First-principles data

Crystal; measured; Functional; Remark; Result
BeTe(110) on top of CdCN2(11-20); -; r²SCAN+rVV10 with HSE06 band edges; -; "VBO (BeTe − CdCN2) 1.65 eV; CBO (BeTe − CdCN2) 0.441 eV"
t-ZrO2(101) on top of Ba2Bi2O5(100); -; r²SCAN+rVV10 with HSE06 band edges; -; "VBO (ZrO2 − Ba2Bi2O5) -1.57 eV; CBO (ZrO2 − Ba2Bi2O5) 1.39 eV"
I-42d CuAlSe2(101) on Pnma BaCO3(001); -; r²SCAN+rVV10 with HSE06 band edges; -; "VBO (CuAlSe2 − BaCO3) 1.66 eV; CBO (CuAlSe2 − BaCO3) -2.29 eV"
Ge2ON2(100) on top of CuGaS2(101); -; r²SCAN+rVV10 with HSE06 band edges; -; "VBO (Ge2ON2 − CuGaS2) -2.37 eV; CBO (Ge2ON2 − CuGaS2) -0.0915 eV"
BAs(110) on top of rhombohedral Ga2O3(01-12); -; r²SCAN+rVV10 with HSE06 band edges; -; "VBO (BAs − Ga2O3) 4.43 eV; CBO (BAs − Ga2O3) 1.55 eV"
KErS2(10-11) on top of Bi2GeTe4(0001); -; r²SCAN+rVV10 with HSE06 band edges; 4f levels left out; "VBO (KErS2 − Bi2GeTe4) -0.466 eV; CBO (KErS2 − Bi2GeTe4) 2.39 eV"
cubic LaAlO3(110) on top of Si(110), lattice match 2; "the interface of Si with LaAlO3: valence band offset = 3.2 eV (in size, film, XPS); the interface of Si with LaAlO3 (amorphous): conduction band offset = 1.8 eV (LaAlO3's edge is the higher, film)"; r²SCAN+rVV10 with HSE06 band edges; -; "VBO (LaAlO3 − Si) -4.10 eV; CBO (LaAlO3 − Si) -0.352 eV"
P63mc InN(0001)A on R-3m RbNdO2(0001); -; r²SCAN+rVV10 with HSE06 band edges; 4f levels left out; "VBO (InN − RbNdO2) -0.685 eV; CBO (InN − RbNdO2) -4.79 eV"
CaZrO3(010) on top of CaF2(110); -; r²SCAN+rVV10 with HSE06 band edges; -; "VBO (CaZrO3 − CaF2) 2.92 eV; CBO (CaZrO3 − CaF2) -0.941 eV"
NaMgF3(010) on top of Rh2O3(100); -; r²SCAN+rVV10 with HSE06 band edges; -; "VBO (NaMgF3 − Rh2O3) -3.88 eV; CBO (NaMgF3 − Rh2O3) 3.17 eV"
Pnma ThSe2(100) on F-43m InP(110); -; r²SCAN+rVV10 with HSE06 band edges; -; "VBO (ThSe2 − InP) -0.0826 eV; CBO (ThSe2 − InP) -0.414 eV"
ZnCl2(010) on top of YCuS2(100); -; r²SCAN+rVV10 with HSE06 band edges; -; "VBO (ZnCl2 − YCuS2) -1.87 eV; CBO (ZnCl2 − YCuS2) 1.05 eV"
CaGe2O5(010) on top of BiOCl(001); -; r²SCAN+rVV10 with HSE06 band edges; -; "VBO (CaGe2O5 − BiOCl) -1.17 eV; CBO (CaGe2O5 − BiOCl) 0.138 eV"
BaSi2O5(100) on top of BaSiO3(001); -; r²SCAN+rVV10 with HSE06 band edges; -; "VBO (BaSi2O5 − BaSiO3) -0.202 eV; CBO (BaSi2O5 − BaSiO3) 0.0192 eV"
RbH(100) on top of MgO(100), lattice match 2; -; r²SCAN+rVV10 with HSE06 band edges; -; "VBO (RbH − MgO) 1.23 eV; CBO (RbH − MgO) -1.56 eV"
Immm LiC(011) on P-1 In4Sn3O12(001), fit 2; -; r²SCAN+rVV10 with HSE06 band edges; -; "VBO (LiC − In4Sn3O12) 0.587 eV; CBO (LiC − In4Sn3O12) 2.45 eV"
SrMg2Bi2(0001) on top of AgCoO2(0001); -; r²SCAN+rVV10 with HSE06 band edges; -; "VBO (SrMg2Bi2 − AgCoO2) 1.64 eV; CBO (SrMg2Bi2 − AgCoO2) -0.592 eV"
SiC(100) (F-43m) on top of Sr3Ti2O7(001); -; r²SCAN+rVV10 with HSE06 band edges; -; "VBO (SiC − Sr3Ti2O7) 0.159 eV; CBO (SiC − Sr3Ti2O7) -1.07 eV"
Sc2S3(001) on top of CaMg2N2(0001); -; r²SCAN+rVV10 with HSE06 band edges; -; "VBO (Sc2S3 − CaMg2N2) -0.310 eV; CBO (Sc2S3 − CaMg2N2) -1.68 eV"
InGaN2(100) [wurtzite (11-20)] on top of NaHoS2(10-14); -; r²SCAN+rVV10 with HSE06 band edges; 4f levels left out; "VBO (InGaN2 − NaHoS2) 0.615 eV; CBO (InGaN2 − NaHoS2) -0.901 eV"
CaF2(111) on top of MnF2(100); -; r²SCAN+rVV10 with HSE06 band edges; -; "VBO (CaF2 − MnF2) -2.97 eV; CBO (CaF2 − MnF2) 1.70 eV"
TiO2(112) (I4_1/amd) on top of SrWO4(001); -; r²SCAN+rVV10 with HSE06 band edges; -; "VBO (TiO2 − SrWO4) 0.761 eV; CBO (TiO2 − SrWO4) -1.60 eV"
YNiSb(110) on top of ZnSnO3(11-20), lattice match 2; -; r²SCAN+rVV10 with HSE06 band edges; -; "VBO (YNiSb − ZnSnO3) 3.01 eV; CBO (YNiSb − ZnSnO3) 0.267 eV"
C2/c YNbO4(010) on R-3m Sb2Te3(0001); -; r²SCAN+rVV10 with HSE06 band edges; -; "VBO (YNbO4 − Sb2Te3) -3.42 eV; CBO (YNbO4 − Sb2Te3) 1.56 eV"